Simulation summary

crystal	symmetry	theory	average distance from Cr to its 8 nearest neighbors [Å]
V3Cr2W7	Immm	r2SCAN	2.642
V3Cr7W2	Immm	r2SCAN	2.532